Calculated properties

MACE-MPA-0 (machine-learned potential) gives Nb2Ti2HfN5 (R3m) (+2% strain applied along the [0001] axis) an energy relative to the unstrained cell of 2.733 meV/atom and a uniaxial stress, positive in tension of 4.201 GPa.
MACE-MPA-0+D3(BJ) (machine-learned potential) gives In4TeSeS2 (P3m1) (-1.5% biaxial strain in the (0001) plane) an energy relative to the unstrained cell of 3.383 meV/atom and a mean in-plane stress, positive in tension of -1.251 GPa.
SevenNet-l3i5 (machine-learned potential) predicts that Al2AsN (Cm) ((010)-plane biaxial strain: +1%) has an energy relative to the unstrained cell of 1.473 meV/atom and a mean in-plane stress, positive in tension of 1.471 GPa.
CHGNet 0.3.0 (machine-learned potential) predicts that Zn4Te3S (Cm) (+2% uniaxial strain along [010]) has an energy relative to the unstrained cell of 1.072 meV/atom and a uniaxial stress, positive in tension of 0.619 GPa.
PBE+D3(BJ) gives VBiC2 (P63mc) ((0001)-plane biaxial strain: -1.2%) an energy relative to the unstrained cell of 4.435 meV/atom and a mean in-plane stress, positive in tension of -3.587 GPa.
PET-OMAD-S (machine-learned potential) gives AlInO3 (R3c) (-0.8% biaxial strain in the (0001) plane) an energy relative to the unstrained cell of 1.810 meV/atom and a mean in-plane stress, positive in tension of -3.589 GPa.
EAM (force field) gives B2 CuZr ((001)-plane biaxial strain: -1.5%) an energy relative to the unstrained cell of 1.986 meV/atom and a mean in-plane stress, positive in tension of -1.256 GPa.
SevenNet-0 (machine-learned potential) predicts that TiZrPb2O6 (Pmm2) (-1.5% strain applied along the [010] axis) has an energy relative to the unstrained cell of 1.205 meV/atom and a uniaxial stress, positive in tension of -1.721 GPa.